Relaxed structures from a DFT study of the reaction N-H* + AlH3(NEtMe2) → N-AlH2(NEtMe2)* + H2 (first ligand exchange) on β-Si3N4(0001) with 6.0 NH2 and 6.0 NH per nm²

They can include metastable forms, forms that only their symmetry keeps from distorting, and reference structures, such as a clean host or a free molecule. Many lattices were held, and may come from another functional. Learned potentials proposed many of the starting structures, and made any amorphous part.

A slab (1 Al, 4 C, 59 H, 70 N and 45 Si atoms), relaxed in r2SCAN+rVV10 with the first 60 atoms held:
179
Lattice="13.1581 0 0 -6.5791 11.3953 0 0 0 27.5" pbc="T T F"
H 10.907 0.976 6
H 6.859 1.361 6
H 1.971 1.461 6
H 4.328 4.775 6
H 0.28 5.159 6
H 8.55 5.26 6
H -2.251 8.573 6
H 6.859 8.958 6
H 1.971 9.058 6
H 4.546 1.866 6.36
H -0.657 2.727 6.36
H 9.268 3.005 6.359
H -2.033 5.664 6.36
H 5.922 6.525 6.36
H 2.69 6.803 6.359
H 4.546 9.463 6.36
H -0.657 10.323 6.36
H -3.89 10.602 6.359
N 8.772 0 7.197
Si 10.487 0.212 7.197
Si 7.731 1.378 7.197
Si 1.52 2.207 7.197
N -0.203 2.392 7.197
N 4.609 2.426 7.197
N 8.752 2.779 7.197
N 2.193 3.798 7.197
Si 3.908 4.011 7.197
Si 1.152 5.177 7.197
Si 8.099 6.006 7.197
N -1.97 6.225 7.197
N 6.376 6.19 7.197
N 2.173 6.577 7.197
N -4.386 7.597 7.197
Si -2.672 7.809 7.197
Si 7.731 8.975 7.197
Si 1.52 9.804 7.197
N -0.203 9.989 7.197
N 4.609 10.023 7.197
N -4.406 10.375 7.197
N 4.386 0 8.649
N 10.985 1.02 8.649
N 1.97 1.372 8.649
N 6.782 1.406 8.649
Si 5.059 1.591 8.649
Si -1.152 2.42 8.649
Si 9.251 3.586 8.649
N -2.193 3.798 8.649
N 4.406 4.818 8.649
N 0.203 5.205 8.649
N 8.549 5.171 8.649
Si -1.52 5.39 8.649
Si 5.427 6.218 8.649
Si 2.672 7.384 8.649
N 4.386 7.597 8.649
N -2.173 8.617 8.649
N 1.97 8.969 8.649
N 6.782 9.003 8.649
Si 5.059 9.188 8.649
Si -1.152 10.017 8.649
Si -3.908 11.183 8.649
Si 10.491 0.2 10.095
Si 7.735 1.383 10.1
Si 1.507 2.208 10.102
N -0.218 2.392 10.093
N 4.616 2.412 10.096
N 8.761 2.788 10.098
N 2.193 3.798 10.129
Si 3.914 3.998 10.102
Si 1.162 5.19 10.101
Si 8.086 6.011 10.1
N -1.961 6.214 10.094
N 6.36 6.189 10.096
N 2.184 6.59 10.096
N -4.386 7.599 10.126
Si -2.666 7.8 10.101
Si 7.738 8.988 10.103
Si 1.505 9.804 10.1
N -0.22 9.988 10.094
N 4.622 10.012 10.099
N -4.401 10.39 10.095
N 2.194 11.393 10.118
N 10.982 1.013 11.547
N 6.791 1.399 11.549
Si 9.247 3.607 11.549
N 1.949 1.375 11.557
Si 5.075 1.585 11.557
Si -1.163 2.414 11.551
N -2.191 3.805 11.647
N 4.408 4.803 11.556
N 0.219 5.217 11.554
N 8.543 5.185 11.554
Si -1.499 5.39 11.552
Si 5.412 6.208 11.556
Si 2.667 7.404 11.559
N -2.168 8.599 11.554
N 1.954 8.974 11.552
N 6.798 9.009 11.558
Si 5.081 9.188 11.564
Si -1.163 10.006 11.557
Si -3.916 11.197 11.559
N 4.382 -0.001 11.651
N 4.387 7.602 11.655
N -0.163 2.427 12.94
N 4.573 2.455 12.941
N 8.721 2.739 12.923
N 6.418 6.206 12.939
N -2.009 6.255 12.936
N 2.165 6.534 12.941
N -0.16 10.005 12.939
N 4.592 10.071 12.947
N -4.415 10.324 12.941
Si 10.453 0.216 12.988
Si 7.712 1.363 13.02
Si 1.537 2.208 13.019
Si 3.898 4.025 13.02
Si 1.149 5.165 13.017
Si 8.111 6.016 13.01
Si -2.678 7.828 13.018
Si 7.719 8.958 13.028
Si 1.536 9.802 13.018
N 8.764 0.004 13.125
N 2.192 3.798 13.177
N -4.378 7.594 13.171
H 4.165 1.822 13.632
H -0.472 3.143 13.601
H -2.359 5.613 13.642
H 2.91 6.508 13.639
H 6.09 6.903 13.613
H -3.663 10.291 13.631
H -0.498 10.674 13.632
H 4.228 9.45 13.67
H 9.048 3.171 13.777
H 11.988 1.203 14.393
N 2.086 1.376 14.429
N 4.324 4.93 14.428
N 0.142 5.084 14.423
N -2.244 8.721 14.428
N 6.742 8.831 14.437
N 2.11 9.021 14.436
N 10.985 1.019 14.48
N 6.771 1.287 14.454
H 10.568 1.947 14.543
N 8.609 5.17 14.455
H 1.76 0.428 14.561
H 6.089 2.005 14.65
H 5.297 5.168 14.563
H -0.482 5.861 14.59
H -1.268 8.933 14.585
H 1.79 8.089 14.656
H 6.092 9.556 14.724
H 7.972 4.455 14.786
H 8.807 5.803 15.221
H 7.237 8.48 15.247
H 2.15 9.629 15.248
H 7.288 0.986 15.274
H 1.995 1.911 15.284
H 3.892 4.612 15.285
H 0.628 4.815 15.269
H -2.717 8.455 15.28
H 5.046 10.306 16.043
H 9.056 0.082 16.215
Al 10.678 0.172 16.375
H 3.846 8.499 16.675
H 11.331 1.452 17.123
H 2.771 7.465 17.633
C 3.521 8.258 17.689
H 1.98 9.75 17.869
H 4.377 7.86 18.239
C 2.905 9.461 18.38
H 5.619 9.72 18.424
N 3.749 10.677 18.41
H 8.662 0.522 18.681
C 5.05 10.421 19.034
H 5.603 11.361 19.079
C 9.612 0.308 19.175
H 10.208 1.221 19.194
H 2.636 9.197 19.418
H 4.934 10.017 20.051
H 2.839 11.365 20.203

A slab (1 Al, 4 C, 57 H, 70 N and 45 Si atoms), relaxed in r2SCAN+rVV10 with the first 60 atoms held:
177
Lattice="13.1581 0 0 -6.5791 11.3953 0 0 0 27.5" pbc="T T F"
H 10.907 0.976 6
H 6.859 1.361 6
H 1.971 1.461 6
H 4.328 4.775 6
H 0.28 5.159 6
H 8.55 5.26 6
H -2.251 8.573 6
H 6.859 8.958 6
H 1.971 9.058 6
H 4.546 1.866 6.36
H -0.657 2.727 6.36
H 9.269 3.005 6.359
H -2.033 5.664 6.36
H 5.922 6.525 6.36
H 2.689 6.803 6.359
H 4.546 9.463 6.36
H -0.657 10.323 6.36
H -3.89 10.602 6.359
N 8.772 0 7.197
Si 10.487 0.212 7.197
Si 7.731 1.379 7.197
Si 1.52 2.207 7.197
N -0.203 2.392 7.197
N 4.609 2.426 7.197
N 8.752 2.779 7.197
N 2.193 3.798 7.197
Si 3.908 4.011 7.197
Si 1.152 5.177 7.197
Si 8.099 6.006 7.197
N -1.97 6.225 7.197
N 6.376 6.191 7.197
N 2.173 6.577 7.197
N -4.386 7.597 7.197
Si -2.672 7.809 7.197
Si 7.731 8.975 7.197
Si 1.52 9.804 7.197
N -0.203 9.989 7.197
N 4.609 10.023 7.197
N -4.406 10.375 7.197
N 4.386 0 8.649
N 10.985 1.02 8.649
N 1.97 1.372 8.649
N 6.783 1.406 8.649
Si 5.059 1.591 8.649
Si -1.152 2.42 8.649
Si 9.251 3.586 8.649
N -2.193 3.799 8.649
N 4.406 4.818 8.649
N 0.203 5.205 8.649
N 8.549 5.171 8.649
Si -1.52 5.389 8.649
Si 5.427 6.218 8.649
Si 2.672 7.384 8.649
N 4.386 7.597 8.649
N -2.173 8.617 8.649
N 1.97 8.969 8.649
N 6.782 9.003 8.649
Si 5.059 9.188 8.649
Si -1.152 10.017 8.649
Si -3.908 11.183 8.649
Si 10.493 0.199 10.102
Si 7.739 1.389 10.102
Si 1.505 2.207 10.101
N -0.219 2.392 10.094
N 4.618 2.414 10.094
N 8.76 2.792 10.094
N 2.194 3.798 10.134
Si 3.915 3.998 10.1
Si 1.16 5.189 10.1
Si 8.086 6.006 10.102
N -1.962 6.211 10.094
N 6.36 6.19 10.095
N 2.183 6.589 10.093
N -4.386 7.597 10.134
Si -2.664 7.798 10.102
Si 7.738 8.987 10.1
Si 1.506 9.803 10.105
N -0.218 9.989 10.091
N 4.618 10.008 10.095
N -4.4 10.389 10.093
N 2.194 11.394 10.129
N 4.387 0.003 11.637
N 10.995 0.998 11.556
N 1.95 1.374 11.554
N 6.797 1.424 11.556
Si 5.08 1.586 11.554
Si -1.164 2.406 11.555
Si 9.245 3.599 11.558
N -2.193 3.797 11.647
N 4.415 4.799 11.558
N 0.216 5.216 11.553
N 8.531 5.174 11.557
Si -1.505 5.383 11.555
Si 5.418 6.207 11.556
Si 2.664 7.403 11.553
N -2.165 8.6 11.554
N 1.946 8.97 11.559
N 6.794 9.019 11.557
Si 5.072 9.184 11.557
Si -1.161 10.008 11.551
Si -3.907 11.199 11.55
N 4.385 7.595 11.653
N -0.157 2.419 12.936
N 4.564 2.445 12.94
N 8.754 2.725 12.94
N 6.425 6.226 12.94
N -2.012 6.25 12.937
N 2.188 6.501 12.93
N -0.161 10.029 12.927
N 4.554 10.043 12.942
N -4.388 10.321 12.934
Si 10.474 0.229 13.022
Si 7.726 1.359 13.021
Si 1.534 2.201 13.018
Si 3.898 4.014 13.011
Si 1.144 5.148 13.013
Si 8.122 6.01 13.02
Si -2.67 7.826 13.02
Si 7.737 8.962 13.009
Si 1.532 9.803 13.038
N 8.773 -0.001 13.166
N 2.194 3.789 13.187
N -4.378 7.599 13.183
H 4.14 1.809 13.617
H 9.515 2.668 13.62
H -0.504 3.091 13.621
H -2.431 5.617 13.619
H 2.965 6.427 13.588
H 6.096 6.917 13.616
H 4.099 9.413 13.606
H -3.619 10.26 13.603
H -0.506 10.693 13.621
H 1.731 7.975 14.307
N 10.909 1.126 14.429
N 6.736 1.284 14.434
N 2.097 1.365 14.422
N 4.349 4.917 14.428
N 0.143 5.087 14.419
N 8.679 5.178 14.427
N -2.232 8.726 14.426
N 6.734 8.925 14.423
N 1.998 8.952 14.443
H 1.805 0.403 14.532
H 5.342 5.106 14.515
H 6.058 9.68 14.475
H 11.89 1.328 14.565
H 6.061 2.023 14.576
H 8.388 4.219 14.563
H -0.52 5.835 14.571
H -1.254 8.942 14.571
H 10.478 0.761 15.274
H 7.244 1.074 15.285
H 2.003 1.884 15.286
H 3.994 4.486 15.275
H 0.606 4.807 15.272
H 8.648 5.712 15.285
H -2.664 8.408 15.284
H 7.279 8.872 15.276
H 4.223 7.723 15.42
H 2.314 6.48 15.918
Al 1.963 9.513 16.168
H 6.257 6.961 16.453
C 4.392 7.978 16.469
H 4.802 8.993 16.491
H 2.821 10.831 16.513
C 2.311 6.782 16.967
H 0.592 9.363 17.003
H 4.967 5.982 17.134
C 5.369 6.996 17.091
N 3.045 8.057 17.109
H 1.281 6.932 17.298
H 2.772 5.992 17.57
H 5.685 7.29 18.094
C 3.137 8.422 18.535
H 3.726 9.336 18.632
H 2.13 8.606 18.915
H 3.602 7.621 19.119

A slab (1 Al, 4 C, 57 H, 70 N and 45 Si atoms), relaxed in r2SCAN+rVV10 with the first 60 atoms held:
177
Lattice="13.1581 0 0 -6.5791 11.3953 0 0 0 27.5" pbc="T T F"
H 10.907 0.976 6
H 6.859 1.361 6
H 1.971 1.461 6
H 4.328 4.775 6
H 0.28 5.159 6
H 8.55 5.26 6
H -2.251 8.573 6
H 6.859 8.958 6
H 1.971 9.058 6
H 4.546 1.866 6.36
H -0.657 2.727 6.36
H 9.269 3.005 6.359
H -2.033 5.664 6.36
H 5.922 6.525 6.36
H 2.689 6.803 6.359
H 4.546 9.463 6.36
H -0.657 10.323 6.36
H -3.89 10.602 6.359
N 8.772 0 7.197
Si 10.487 0.212 7.197
Si 7.731 1.379 7.197
Si 1.52 2.207 7.197
N -0.203 2.392 7.197
N 4.609 2.426 7.197
N 8.752 2.779 7.197
N 2.193 3.798 7.197
Si 3.908 4.011 7.197
Si 1.152 5.177 7.197
Si 8.099 6.006 7.197
N -1.97 6.225 7.197
N 6.376 6.191 7.197
N 2.173 6.577 7.197
N -4.386 7.597 7.197
Si -2.672 7.809 7.197
Si 7.731 8.975 7.197
Si 1.52 9.804 7.197
N -0.203 9.989 7.197
N 4.609 10.023 7.197
N -4.406 10.375 7.197
N 4.386 0 8.649
N 10.985 1.02 8.649
N 1.97 1.372 8.649
N 6.783 1.406 8.649
Si 5.059 1.591 8.649
Si -1.152 2.42 8.649
Si 9.251 3.586 8.649
N -2.193 3.799 8.649
N 4.406 4.818 8.649
N 0.203 5.205 8.649
N 8.549 5.171 8.649
Si -1.52 5.389 8.649
Si 5.427 6.218 8.649
Si 2.672 7.384 8.649
N 4.386 7.597 8.649
N -2.173 8.617 8.649
N 1.97 8.969 8.649
N 6.782 9.003 8.649
Si 5.059 9.188 8.649
Si -1.152 10.017 8.649
Si -3.908 11.183 8.649
N 8.773 -0.001 10.128
Si 10.493 0.2 10.102
Si 7.739 1.389 10.102
Si 1.505 2.207 10.101
N -0.219 2.392 10.094
N 4.617 2.414 10.094
N 8.761 2.792 10.094
N 2.194 3.798 10.135
Si 3.915 3.998 10.1
Si 1.16 5.189 10.1
Si 8.087 6.006 10.102
N -1.961 6.211 10.095
N 6.361 6.19 10.094
N 2.183 6.589 10.093
N -4.386 7.597 10.133
Si -2.664 7.797 10.102
Si 7.738 8.987 10.1
Si 1.506 9.803 10.104
N -0.219 9.99 10.091
N 4.618 10.009 10.095
N -4.4 10.389 10.093
N 4.385 0.002 11.639
N 10.995 0.998 11.556
N 1.949 1.374 11.556
N 6.795 1.425 11.555
Si 5.078 1.586 11.554
Si -1.164 2.405 11.556
Si 9.247 3.599 11.557
N -2.192 3.797 11.648
N 4.415 4.799 11.557
N 0.217 5.216 11.556
N 8.532 5.174 11.556
Si -1.504 5.384 11.556
Si 5.419 6.208 11.555
Si 2.666 7.403 11.552
N 4.386 7.596 11.65
N -2.167 8.601 11.554
N 1.947 8.97 11.557
N 6.795 9.019 11.556
Si 5.073 9.184 11.557
Si -1.162 10.008 11.552
Si -3.909 11.199 11.552
N -0.158 2.418 12.939
N 4.563 2.445 12.94
N 8.754 2.725 12.939
N 6.426 6.226 12.938
N -2.01 6.251 12.938
N 2.192 6.502 12.929
N -0.161 10.029 12.926
N 4.555 10.043 12.942
N -4.394 10.321 12.936
Si 10.472 0.227 13.021
Si 7.725 1.36 13.019
Si 1.534 2.202 13.019
Si 3.899 4.016 13.012
Si 1.146 5.151 13.015
Si 8.122 6.008 13.018
Si -2.671 7.825 13.021
Si 7.735 8.96 13.01
Si 1.532 9.803 13.035
N 8.772 -0.001 13.161
N 2.195 3.79 13.189
N -4.379 7.597 13.181
H 4.138 1.809 13.616
H 9.515 2.668 13.619
H -0.506 3.088 13.625
H -2.424 5.619 13.624
H 2.968 6.43 13.588
H 6.098 6.92 13.611
H 4.102 9.413 13.607
H -3.625 10.261 13.607
H -0.507 10.693 13.62
H 1.74 7.975 14.3
N 10.901 1.121 14.433
N 6.738 1.284 14.434
N 2.099 1.367 14.423
N 4.356 4.919 14.428
N 0.15 5.095 14.426
N 8.677 5.175 14.425
N -2.236 8.726 14.427
N 6.729 8.91 14.421
N 2 8.953 14.442
H 1.804 0.407 14.541
H 5.349 5.116 14.496
H 6.065 9.672 14.498
H 11.879 1.323 14.586
H 6.061 2.022 14.574
H 8.384 4.215 14.551
H -0.505 5.85 14.577
H -1.258 8.939 14.577
H 10.444 0.779 15.273
H 7.25 1.078 15.284
H 2.018 1.892 15.285
H 4.024 4.472 15.276
H 0.631 4.835 15.276
H 8.615 5.705 15.285
H -2.671 8.408 15.283
H 7.258 8.797 15.278
H 4.435 7.956 15.614
H 2.526 6.642 15.892
Al 1.849 9.529 16.157
H 2.577 10.922 16.51
C 4.411 8.307 16.645
H 4.72 9.354 16.67
H 0.466 9.262 16.941
C 2.475 6.84 16.966
H 1.418 6.893 17.247
H 5.109 7.715 17.248
N 3.033 8.209 17.169
H 4.228 5.637 17.448
H 2.692 4.775 17.467
C 3.174 5.722 17.723
C 3 8.605 18.59
H 3.295 9.653 18.667
H 3.102 5.838 18.807
H 1.982 8.496 18.968
H 3.686 7.997 19.188

A slab (1 Al, 4 C, 57 H, 70 N and 45 Si atoms), relaxed in r2SCAN+rVV10 with the first 60 atoms held:
177
Lattice="13.1581 0 0 -6.5791 11.3953 0 0 0 27.5" pbc="T T F"
H 10.907 0.976 6
H 6.859 1.361 6
H 1.971 1.461 6
H 4.328 4.775 6
H 0.28 5.159 6
H 8.55 5.26 6
H -2.251 8.573 6
H 6.859 8.958 6
H 1.971 9.058 6
H 4.546 1.866 6.36
H -0.657 2.727 6.36
H 9.269 3.005 6.359
H -2.033 5.664 6.36
H 5.922 6.525 6.36
H 2.689 6.803 6.359
H 4.546 9.463 6.36
H -0.657 10.323 6.36
H -3.89 10.602 6.359
N 8.772 0 7.197
Si 10.487 0.212 7.197
Si 7.731 1.379 7.197
Si 1.52 2.207 7.197
N -0.203 2.392 7.197
N 4.609 2.426 7.197
N 8.752 2.779 7.197
N 2.193 3.798 7.197
Si 3.908 4.011 7.197
Si 1.152 5.177 7.197
Si 8.099 6.006 7.197
N -1.97 6.225 7.197
N 6.376 6.191 7.197
N 2.173 6.577 7.197
N -4.386 7.597 7.197
Si -2.672 7.809 7.197
Si 7.731 8.975 7.197
Si 1.52 9.804 7.197
N -0.203 9.989 7.197
N 4.609 10.023 7.197
N -4.406 10.375 7.197
N 4.386 0 8.649
N 10.985 1.02 8.649
N 1.97 1.372 8.649
N 6.783 1.406 8.649
Si 5.059 1.591 8.649
Si -1.152 2.42 8.649
Si 9.251 3.586 8.649
N -2.193 3.799 8.649
N 4.406 4.818 8.649
N 0.203 5.205 8.649
N 8.549 5.171 8.649
Si -1.52 5.389 8.649
Si 5.427 6.218 8.649
Si 2.672 7.384 8.649
N 4.386 7.597 8.649
N -2.173 8.617 8.649
N 1.97 8.969 8.649
N 6.782 9.003 8.649
Si 5.059 9.188 8.649
Si -1.152 10.017 8.649
Si -3.908 11.183 8.649
Si 10.492 0.2 10.101
Si 7.739 1.389 10.101
Si 1.505 2.207 10.102
N -0.219 2.392 10.095
N 4.616 2.413 10.094
N 8.761 2.791 10.094
N 2.194 3.798 10.134
Si 3.915 3.998 10.1
Si 1.16 5.188 10.101
Si 8.087 6.006 10.101
N -1.961 6.211 10.095
N 6.361 6.19 10.094
N 2.183 6.589 10.093
N -4.386 7.597 10.131
Si -2.664 7.798 10.102
Si 7.738 8.987 10.099
Si 1.506 9.803 10.104
N -0.219 9.989 10.092
N 4.618 10.009 10.095
N -4.4 10.389 10.093
N 2.193 11.394 10.127
N 4.384 0 11.642
N 10.994 0.999 11.555
N 1.949 1.374 11.556
N 6.794 1.424 11.553
Si 5.077 1.585 11.554
Si -1.164 2.405 11.557
Si 9.246 3.6 11.556
N -2.192 3.797 11.648
N 4.414 4.799 11.557
N 0.217 5.217 11.556
N 8.533 5.175 11.554
Si -1.504 5.384 11.556
Si 5.419 6.207 11.556
Si 2.667 7.402 11.552
N -2.167 8.6 11.555
N 1.95 8.97 11.557
N 6.794 9.016 11.554
Si 5.073 9.185 11.558
Si -1.161 10.007 11.553
Si -3.911 11.198 11.554
N 4.387 7.596 11.652
N -0.16 2.413 12.941
N 4.564 2.445 12.94
N 8.749 2.729 12.938
N 6.426 6.222 12.939
N -2.009 6.251 12.939
N 2.192 6.505 12.933
N -0.159 10.025 12.928
N 4.562 10.049 12.944
N -4.4 10.321 12.938
Si 10.471 0.229 13.019
Si 7.722 1.361 13.018
Si 1.533 2.202 13.019
Si 3.898 4.015 13.012
Si 1.146 5.152 13.015
Si 8.123 6.006 13.017
Si -2.671 7.825 13.021
Si 7.732 8.956 13.006
Si 1.537 9.805 13.032
N 8.771 0.003 13.155
N 2.194 3.79 13.185
N -4.38 7.596 13.179
H 4.141 1.809 13.618
H 9.509 2.675 13.617
H -0.507 3.084 13.627
H -2.426 5.618 13.623
H 2.973 6.423 13.585
H 6.097 6.914 13.613
H 4.119 9.42 13.617
H -3.631 10.26 13.609
H -0.505 10.69 13.62
H 1.784 7.984 14.303
N 10.886 1.127 14.433
N 6.74 1.279 14.435
N 2.1 1.37 14.425
N 4.349 4.917 14.429
N 0.148 5.092 14.425
N 8.682 5.175 14.424
N -2.24 8.726 14.428
N 6.726 8.89 14.42
N 2.015 8.969 14.447
H 1.806 0.41 14.545
H 5.34 5.122 14.501
H 6.079 9.662 14.531
H 11.859 1.323 14.621
H 6.066 2.017 14.588
H 8.382 4.218 14.557
H -0.508 5.846 14.573
H -1.263 8.935 14.587
H 10.376 0.844 15.263
H 7.252 1.051 15.28
H 2.021 1.896 15.285
H 4.016 4.475 15.279
H 0.635 4.842 15.275
H 8.629 5.709 15.281
H -2.682 8.409 15.282
H 7.265 8.738 15.264
H 2.639 6.659 15.899
H 4.414 8.104 15.876
Al 1.703 9.558 16.138
H 2.248 11.025 16.512
H 4.547 10.459 16.72
H 0.287 9.191 16.817
C 2.367 6.907 16.926
C 4.308 8.317 16.944
H 1.282 6.873 17.038
H 6.037 9.56 17.029
N 2.846 8.27 17.247
C 4.979 9.631 17.287
H 4.784 7.491 17.495
H 2.834 6.178 17.602
H 4.917 9.869 18.35
C 2.584 8.538 18.675
H 1.526 8.364 18.871
H 2.813 9.577 18.909
H 3.191 7.876 19.305

A slab (1 Al, 4 C, 57 H, 70 N and 45 Si atoms), relaxed in r2SCAN+rVV10 with the first 60 atoms held:
177
Lattice="13.1581 0 0 -6.5791 11.3953 0 0 0 27.5" pbc="T T F"
H 10.907 0.976 6
H 6.859 1.361 6
H 1.971 1.461 6
H 4.328 4.775 6
H 0.28 5.159 6
H 8.55 5.26 6
H -2.251 8.573 6
H 6.859 8.958 6
H 1.971 9.058 6
H 4.546 1.866 6.36
H -0.657 2.727 6.36
H 9.268 3.005 6.359
H -2.033 5.664 6.36
H 5.922 6.525 6.36
H 2.69 6.803 6.359
H 4.546 9.463 6.36
H -0.657 10.323 6.36
H -3.89 10.602 6.359
N 8.772 0 7.197
Si 10.487 0.212 7.197
Si 7.731 1.378 7.197
Si 1.52 2.207 7.197
N -0.203 2.392 7.197
N 4.609 2.426 7.197
N 8.752 2.779 7.197
N 2.193 3.798 7.197
Si 3.908 4.011 7.197
Si 1.152 5.177 7.197
Si 8.099 6.006 7.197
N -1.97 6.225 7.197
N 6.376 6.19 7.197
N 2.173 6.577 7.197
N -4.386 7.597 7.197
Si -2.672 7.809 7.197
Si 7.731 8.975 7.197
Si 1.52 9.804 7.197
N -0.203 9.989 7.197
N 4.609 10.023 7.197
N -4.406 10.375 7.197
N 4.386 0 8.649
N 10.985 1.02 8.649
N 1.97 1.372 8.649
N 6.782 1.406 8.649
Si 5.059 1.591 8.649
Si -1.152 2.42 8.649
Si 9.251 3.586 8.649
N -2.193 3.798 8.649
N 4.406 4.818 8.649
N 0.203 5.205 8.649
N 8.549 5.171 8.649
Si -1.52 5.39 8.649
Si 5.427 6.218 8.649
Si 2.672 7.384 8.649
N 4.386 7.597 8.649
N -2.173 8.617 8.649
N 1.97 8.969 8.649
N 6.782 9.003 8.649
Si 5.059 9.188 8.649
Si -1.152 10.017 8.649
Si -3.908 11.183 8.649
N 8.773 0 10.127
Si 10.494 0.201 10.104
Si 7.739 1.389 10.101
Si 1.505 2.209 10.101
N -0.219 2.394 10.093
N 4.616 2.413 10.095
N 8.761 2.792 10.095
N 2.193 3.799 10.135
Si 3.914 3.998 10.102
Si 1.159 5.189 10.101
Si 8.085 6.007 10.099
N -1.962 6.212 10.095
N 6.361 6.189 10.094
N 2.181 6.589 10.094
N -4.386 7.597 10.132
Si -2.665 7.799 10.101
Si 7.737 8.988 10.102
Si 1.507 9.806 10.102
N -0.219 9.99 10.094
N 4.618 10.01 10.092
N -4.399 10.39 10.096
N 4.387 0.001 11.649
N 10.994 1.001 11.557
N 1.953 1.378 11.556
N 6.796 1.423 11.555
Si 5.078 1.588 11.557
Si -1.165 2.406 11.553
Si 9.245 3.599 11.558
N 4.413 4.801 11.556
N 0.215 5.22 11.558
N 8.532 5.174 11.553
Si -1.506 5.387 11.555
Si 5.415 6.208 11.553
Si 2.667 7.403 11.554
N 4.386 7.595 11.642
N -2.168 8.601 11.555
N 1.949 8.97 11.553
N 6.794 9.016 11.555
Si 5.073 9.184 11.554
Si -1.161 10.006 11.556
Si -3.911 11.2 11.557
N -2.193 3.799 11.653
N -0.15 2.443 12.933
N 4.569 2.454 12.941
N 8.752 2.726 12.944
N 6.42 6.223 12.937
N -2.021 6.252 12.938
N 2.178 6.529 12.941
N -0.158 10.01 12.938
N 4.557 10.044 12.928
N -4.408 10.328 12.94
Si 10.477 0.227 13.033
Si 7.724 1.357 13.019
Si 1.544 2.215 13.016
Si 3.905 4.026 13.02
Si 1.152 5.167 13.013
Si 8.115 6.017 13.006
Si -2.684 7.829 13.017
Si 7.718 8.967 13.021
Si 1.539 9.806 13.017
N 2.199 3.804 13.187
N -4.388 7.603 13.179
N 2.191 11.394 13.153
H 4.165 1.819 13.629
H 9.519 2.655 13.615
H -0.472 3.159 13.586
H -2.453 5.621 13.614
H 2.938 6.484 13.621
H 6.088 6.917 13.609
H 4.156 9.411 13.621
H -3.652 10.284 13.624
H -0.492 10.694 13.619
H 11.93 1.351 14.307
N 10.961 1.06 14.447
N 6.741 1.267 14.434
N 2.094 1.381 14.426
N 4.344 4.931 14.426
N 0.144 5.105 14.429
N 8.671 5.179 14.42
N -2.243 8.727 14.426
N 6.722 8.888 14.429
N 2.103 8.998 14.435
H 8.322 4.234 14.53
H 5.324 5.152 14.547
H -0.522 5.865 14.511
H 1.769 0.435 14.571
H 6.087 2.012 14.628
H 1.798 8.048 14.595
H -1.264 8.942 14.56
H 6.057 9.633 14.591
H 7.238 0.955 15.26
H 2.057 1.926 15.277
H 3.927 4.599 15.286
H 0.691 5.02 15.279
H 8.535 5.723 15.264
H -2.681 8.414 15.282
H 7.218 8.661 15.281
H 2.054 9.56 15.278
H -0.586 2.835 15.911
H 10.401 3.57 15.856
Al 10.596 0.51 16.14
H 9.055 0.211 16.494
H 8.331 2.447 16.729
H 5.063 10.898 16.842
C -0.663 2.47 16.937
C 10.275 3.382 16.927
H 8.303 4.193 16.988
H -0.066 1.563 17.052
N 11.08 2.164 17.244
C 8.805 3.267 17.272
H -2.428 4.227 17.466
H -0.292 3.247 17.618
H 8.635 3.119 18.341
C 10.973 1.808 18.673
H 11.678 1.004 18.885
H 9.967 1.452 18.895
H 11.204 2.678 19.301
